Q: What does DFT-r2SCAN give for A15 InNb3?
A: The near-Fermi-level density of states (DOS, window half-width ≈ 0.4 eV) is 1.265 states/eV per atom.

Q: What does TM give for Cu3Ni3C2 (space group R-3) (2 + 2 superlattice) (remark: doubtful: the average over energy may be far from the value at the Fermi level itself, and can even change the other way)?
A: The near-Fermi-level density of states (DOS, window half-width ≈ 0.4 eV) is 0.432 states/eV per atom.

Q: What does DFT-r2SCAN give for orthorhombic Ga2NiPt2Ti (space group Amm2)?
A: The near-Fermi-level density of states (DOS, window half-width ≈ 0.4 eV) is 0.627 states/eV per atom.

Q: What does OFR2 give for Cr3Si-type AuV3?
A: The near-Fermi-level density of states (DOS, window half-width ≈ 0.4 eV) is 1.365 states/eV per atom.

Q: What does DFT-HSE06 give for hexagonal B2PuRh3 (space group P6/mmm)?
A: The near-Fermi-level density of states (DOS, window half-width ≈ 0.4 eV) is 0.334 states/eV per atom, the spin polarization near E_F is 37.71 % and the maximum spin magnetic moment on a single atom is 5.078 μ_B.

Q: What does LAK give for cubic AlMo6Pt (space group Pm-3) (superlattice, 1/1 stacking)?
A: The near-Fermi-level density of states (DOS, window half-width ≈ 0.4 eV) is 0.685 states/eV per atom.

Q: What does r2SCAN+D3(BJ) give for HfTiSeTe3 (space group Pm)?
A: The near-Fermi-level density of states (DOS, window half-width ≈ 0.4 eV) is 0.356 states/eV per atom.

Task: estimate the DFT-r2SCAN result for LaCoBi2 (space group P4/nmm).
Answer: near-Fermi-level density of states (DOS, window half-width ≈ 0.4 eV) 0.531 states/eV per atom, spin polarization near E_F -29.76 % and maximum spin magnetic moment on a single atom 1.425 μ_B

Q: What does DFT-r2SCAN give for orthorhombic Au2Cu (space group Cmcm)?
A: The near-Fermi-level density of states (DOS, window half-width ≈ 0.4 eV) is 0.262 states/eV per atom.

Q: What does mBEEF give for tetragonal AlCuNSr (space group P4/nmm) (remark: doubtful)?
A: The near-Fermi-level density of states (DOS, window half-width ≈ 0.4 eV) is 0.282 states/eV per atom.

Q: What does DFT-HSE06 give for tetragonal CeLaPt8 (space group P4/mmm) (superlattice, 1/1 stacking)?
A: The near-Fermi-level density of states (DOS, window half-width ≈ 0.4 eV) is 0.746 states/eV per atom.

Q: What does DFT (LDA) give for YSi2 (space group P6/mmm)?
A: The near-Fermi-level density of states (DOS, window half-width ≈ 0.4 eV) is 0.520 states/eV per atom.

Q: What does mBEEF give for IrSn2 (space group Fm-3m)?
A: The near-Fermi-level density of states (DOS, window half-width ≈ 0.4 eV) is 0.404 states/eV per atom.

Task: estimate the EV93 result for orthorhombic AgNi (space group Cmmm).
Answer: near-Fermi-level density of states (DOS, window half-width ≈ 0.4 eV) 1.046 states/eV per atom, spin polarization near E_F -50.87 % and maximum spin magnetic moment on a single atom 0.484 μ_B

Q: What does DFT (LDA) give for rhombohedral Cd3Tl3Zr (space group R-3m) (superlattice, 1/1 stacking)?
A: The near-Fermi-level density of states (DOS, window half-width ≈ 0.4 eV) is 0.378 states/eV per atom.

Q: What does MS-PBEl give for tetragonal Ag2AlLaPb (space group P4/mmm) (superlattice, 2/2 stacking)?
A: The near-Fermi-level density of states (DOS, window half-width ≈ 0.4 eV) is 0.451 states/eV per atom.

Task: estimate the r2SCAN+rVV10 result for orthorhombic CoMoRhW (space group Pmmm) (superlattice, 1/1 stacking).
Answer: near-Fermi-level density of states (DOS, window half-width ≈ 0.4 eV) 0.672 states/eV per atom

Task: estimate the HISS result for L10 NiFe (space group P4/mmm).
Answer: near-Fermi-level density of states (DOS, window half-width ≈ 0.4 eV) 0.477 states/eV per atom, spin polarization near E_F -62.00 % and maximum spin magnetic moment on a single atom 3.316 μ_B
As measured, Fe0.5Ni0.5 (alloy, Fm-3m) has an ordered moment of 2.6 μB (for Fe, neutron diffraction and magnetometry).

Q: What does DFT (LDA) give for monoclinic Co3Ge2PtSi2Zr2 (space group Pm) (superlattice, 2/2 stacking)?
A: The near-Fermi-level density of states (DOS, window half-width ≈ 0.4 eV) is 0.549 states/eV per atom.

Q: What does OFR2 give for cubic BaNbO6RuSr (space group F-43m) (superlattice, 1/1 stacking)?
A: The near-Fermi-level density of states (DOS, window half-width ≈ 0.4 eV) is 0.311 states/eV per atom, the spin polarization near E_F is -55.85 % and the maximum spin magnetic moment on a single atom is 0.756 μ_B.

Q: What does PBEsol+SOC give for cubic Co4LuV (space group F-43m) (remark: doubtful)?
A: The near-Fermi-level density of states (DOS, window half-width ≈ 0.4 eV) is 1.517 states/eV per atom, the maximum spin magnetic moment on a single atom is 1.101 μ_B and the largest magnitude of the atomic orbital moment μ_L is 0.053 μ_B.

Q: What does rev-vdW-DF2 give for monoclinic MoS6Se2SnTa2 (space group Pm) (superlattice, 1/1 stacking)?
A: The near-Fermi-level density of states (DOS, window half-width ≈ 0.4 eV) is 0.438 states/eV per atom.

Q: What does DFT-r2SCAN give for tetragonal N2TaVZr2 (space group P4mm)?
A: The near-Fermi-level density of states (DOS, window half-width ≈ 0.4 eV) is 0.433 states/eV per atom.

Task: estimate the LAK result for B19 WIr (space group Pmma).
Answer: near-Fermi-level density of states (DOS, window half-width ≈ 0.4 eV) 0.595 states/eV per atom

Task: estimate the WC result for MoPdPt (space group Cmme) (2 + 2 superlattice).
Answer: near-Fermi-level density of states (DOS, window half-width ≈ 0.4 eV) 0.754 states/eV per atom

Task: estimate the WC result for orthorhombic InTi4 (space group Immm).
Answer: near-Fermi-level density of states (DOS, window half-width ≈ 0.4 eV) 1.344 states/eV per atom

Q: What does LAK give for PtNiGe (space group P4/nmm)?
A: The near-Fermi-level density of states (DOS, window half-width ≈ 0.4 eV) is 0.211 states/eV per atom.

Task: estimate the HSEsol result for monoclinic ordered AgZn0.5Cd0.5In0.5Ga0.5 (space group Pm) (superlattice, 2/2 stacking) (remark: doubtful: the cells may differ in a second way, such as a distortion that only some of them made, so their differences needn't come from the stated change).
Answer: near-Fermi-level density of states (DOS, window half-width ≈ 0.4 eV) 0.205 states/eV per atom

Q: What does DFT-PBEsol give for monoclinic RuTa5 (space group C2/m)?
A: The near-Fermi-level density of states (DOS, window half-width ≈ 0.4 eV) is 0.731 states/eV per atom.

Q: What does OFR2 give for tetragonal GaSn2Zr (space group I4/mmm)?
A: The near-Fermi-level density of states (DOS, window half-width ≈ 0.4 eV) is 0.637 states/eV per atom.

Task: estimate the vdW-DF-cx result for hexagonal AlNbTa (space group P63/mmc).
Answer: near-Fermi-level density of states (DOS, window half-width ≈ 0.4 eV) 0.723 states/eV per atom

Q: What does r2SCAN+SOC give for orthorhombic TeTi3 (space group Cmcm)?
A: The near-Fermi-level density of states (DOS, window half-width ≈ 0.4 eV) is 0.892 states/eV per atom.